Computed values

r²SCAN+U gives Cs2FeSiO4 (space group Pc) a cell volume per atom of 17.4 Å³/atom.
DFT-r2SCAN gives monoclinic Fe2O7Si2 (space group C2/m) a largest atom-resolved magnetic moment of 3.91 μB, a magnetisation μ0M of 0.00 T and an energy of the lowest non-ferromagnetic order relative to the ferromagnetic state of -59 meV per magnetic atom.